Computed values

Compound & Space group & Theory & Magnetic moment [μ_B/atom] \\
\hline
Tl2AgVS4 & Fddd, No. 70 & r2SCAN+rVV10 & 0.00 \\